First-principles data

| Compound | Case | Method | Remark | Result |
|---|---|---|---|---|
| a-GaZnO (Ga:Zn = 1:1) | O atom (neighbours Ga at 1.81 Å (which has 4 O), Zn at 1.89 Å (4 O), Zn at 1.90 Å (4 O)), quenched structure 3, no defects, broadening of 1 eV, energy axis shifted so the ZnO peak matches experiment | LAK with a full core hole on r2SCAN geometries | not checked against measurements; a learned potential made the glass | oxygen K-edge photoabsorption cross section at peak 1 of 2 1.12 Mb; O K-edge XAS peak cross-section (peak 2 of 2) 0.66 Mb |
| amorphous In-Zn oxide (In:Zn = 1:5) | O atom (of a hydroxyl; neighbours Zn at 2.04 Å (which has 4 O), Zn at 2.05 Å (4 O), In at 2.14 Å (5 O); H at 0.979 Å; 0.98 Å from the defect) at interstitial H (charge +1; as a hydroxyl; nearest metals In at 2.5 Å, Zn at 2.5 Å, Zn at 2.6 Å, Zn at 2.8 Å and Zn at 2.8 Å), 1 eV broadening, energy scale calibrated to ZnO's measured peak | r2SCAN with half a core hole | not checked against measurements; a learned potential made the glass; includes a lasting rearrangement of the glass | cross-section at the top of the only O K-edge NEXAFS peak 1.59 Mb |